1. a-Ga-Zn-O (cation ratio Ga:Zn = 1:5), O atom (bonded to 4 Zn; 3.96 Å from the defect) at an O vacancy (charge 0; the missing O was bonded to 5 Zn; nearest metals Zn at 1.9 Å, Zn at 2.0 Å, Zn at 2.1 Å, Zn at 2.4 Å and Zn at 2.6 Å): r2SCAN (remark: such values missed their lab check; a learned potential made the glass) ¹⁷O NMR quadrupolar coupling parameter C_Q -2.15 MHz, asymmetry η$_Q$ of the quadrupole coupling tensor 0.89
2. non-crystalline In–Ga–Zn oxide with [In]:[Ga]:[Zn] = 3:1:1, O atom (bonded to 2 In and 2 Zn at 1.89 to 2.19 Å), sample 7, generated by quenching, no defect introduced: r2SCAN with semicore states (remark: such values missed their lab check; a learned potential made the glass) ¹⁷O NMR quadrupolar coupling parameter C_Q -1.56 MHz
3. a-Ga-Zn-O (cation ratio Ga:Zn = 2:1), O atom (bonded to 2 Ga and 1 Zn at 1.82 to 2.03 Å), sample 7, generated by quenching, no defect introduced: r2SCAN with semicore states (remark: such values missed their lab check; a learned potential made the glass) ¹⁷O NMR quadrupolar coupling parameter C_Q 5.40 MHz
4. a-In-Ga-O (cation ratio In:Ga = 1:2), O atom (bonded to 3 Ga; 3.58 Å from the defect) at interstitial H (charge +1; as a hydroxyl; nearest metals Ga at 2.3 Å, Ga at 2.7 Å, In at 2.7 Å, Ga at 2.8 Å and Ga at 2.9 Å): LAK on r2SCAN geometries (remark: such values missed their lab check; a learned potential made the glass; includes a lasting rearrangement of the glass) ¹⁷O NMR quadrupolar coupling parameter C_Q -4.83 MHz